Calculations on CaCdOS [P6_3mc, No. 186] (in the CaCdOSe lattice) with r2SCAN (remark: without LO-TO splitting) yield a highest phonon wavenumber at q = 0 (without LO–TO splitting) of 518 1/cm.
Calculations on CuScBiCrO6 [Cm, No. 8] with PBEsol+SOC yield an electronic density of states near the Fermi level (within about 0.4 eV) of 0.416 states/eV per atom, a maximum local spin moment of 1.955 μ_B and a highest atom-resolved orbital moment mL in absolute value of 0.030 μ_B.